1. Ba3TaTi2O9 (P-3m1): PBEsol+U (remark: doubtful: it includes the strain energy of another functional's geometry) energy of mixing ΔE_mix (reference states: BaTiO3 and BaTaO3, both in space group Pm-3m) -33 meV/atom